First-principles data

Within optB88-vdW, the (110) surface of YHg [Pm-3m] (13.0 Å film) (remark: doubtful) is found to have a density of states within about 0.2 eV of the Fermi energy of 1.056 states/eV per atom.
The (010) face of C54 titanium disilicide (film 6.1 angstroms in thickness) was studied in DFT (PBE), where its density of states within about 0.2 eV of the Fermi energy equals 0.620 states/eV per atom.
Within r2SCAN+rVV10, the (001) surface of Sr [Im-3m] (11.7 Å film) is found to have a density of states within about 0.2 eV of the Fermi energy of 1.621 states/eV per atom.
Within PBE+SOC, B2 ScAg is found to have a density of states within about 0.2 eV of the Fermi energy of 0.839 states/eV per atom and a mean carrier speed at the Fermi energy of 4.294 10⁵ m/s.
Within DFT (PBEsol), the (101) face of LaRu2P2 [I4/mmm, No. 139] (film 3.8 angstroms in thickness) is found to have a density of states within about 0.2 eV of the Fermi energy of 1.044 states/eV per atom.
The (10-10) face of TaMoN2 [P-3m1, No. 164] (film 7.5 angstroms in thickness) was studied in rev-vdW-DF2, where its density of states within about 0.2 eV of the Fermi energy equals 0.455 states/eV per atom.
A (10-10)-oriented film of zirconium nitride (ca. 8 Å thick, outermost zirconium exchanged for tantalum) was studied in DFT (PBE) (remark: doubtful), where its density of states within about 0.2 eV of the Fermi energy equals 0.318 states/eV per atom.
Within DFT-LDA, Si3Ge2Sn [P3m1, No. 156] (remark: doubtful) is found to have a density of states within about 0.2 eV of the Fermi energy of 0.064 states/eV per atom.
Within r2SCAN meta-GGA, the (110) face of NbRu2Al [Fm-3m, No. 225] (film 4.4 angstroms in thickness) is found to have a density of states within about 0.2 eV of the Fermi energy of 0.736 states/eV per atom.
Within DFT-LDA, the (100) face of CaBGeP [P4/nmm, No. 129] (film 4.0 angstroms in thickness) (remark: doubtful) is found to have a density of states within about 0.2 eV of the Fermi energy of 0.258 states/eV per atom.
Within DFT (PBE), Co3Pd [Pmmm, No. 47] is found to have a density of states within about 0.2 eV of the Fermi energy of 1.014 states/eV per atom, a spin polarization near the Fermi level of -72.74 % and a maximum local spin moment of 1.831 μ_B.
Within DFT-LDA, the (010) surface of Zr2NbCN2 [Imm2] (9.0 Å film) (remark: doubtful) is found to have a density of states within about 0.2 eV of the Fermi energy of 0.380 states/eV per atom.
The (110) surface of NiSi2 [Fm-3m] (7.7 Å film) was studied in revPBE, where its density of states within about 0.2 eV of the Fermi energy equals 0.261 states/eV per atom.
WOS [Cmmm, No. 65] was studied in PW91, where its density of states within about 0.2 eV of the Fermi energy equals 0.351 states/eV per atom.
PdNiSi2 [Pmn21] was studied in DFT (PBE), where its density of states within about 0.2 eV of the Fermi energy equals 0.308 states/eV per atom.
The (100) face of AgCuAl [C2/m, No. 12] (film 6.6 angstroms in thickness) was studied in DFT-LDA, where its density of states within about 0.2 eV of the Fermi energy equals 0.298 states/eV per atom.